Crystal	Symmetry	Functional	Remark	BaYAg2–BaYLi2 mixing energy (P4/mmm endmembers as reference) [meV atom⁻¹]
Ba2Y2Li3Ag	I4mm	WC	doubtful: it includes the strain energy of another functional's geometry	-15.74